According to DFT (r2SCAN), IrAl (CsCl prototype), Σ3 (111)[1-10] symmetric tilt grain boundary, Sn on Ir site (substituting on the most compressed Ir site, one solute atom per 0.62 nm²) (remark: not checked against measurements) has a segregation energy relative to a substitutional site in bulk IrAl (negative = favorable segregation) of -1.69 eV.

According to DFT (r2SCAN), Co substituting for Al at the coincidence interface of IrAl(110) with O-terminated α-quartz SiO2(0001) (substituting for Al 1.0 Å from the interface plane, one solute atom per 1.27 nm², matched at 10:6 surface cells, rotated by 0°, SiO2 strained by 1.4% and -0.6%) (remark: not checked against measurements; an idealized interface, with no sites tried inside the SiO2; the partner has distorted; the host has moments that may be an artifact) has a segregation energy relative to a substitutional site in bulk IrAl (negative = favorable segregation) of 1.07 eV.